Simulation summary

Task: estimate the SevenNet-0 (machine-learned potential) result for Tb2CuInC (P4/mmm).
Answer: E_form -0.28 eV per atom

Q: What does HSE06 give for HfRuSi (P-6m2)?
A: The E_form is -0.82 eV per atom.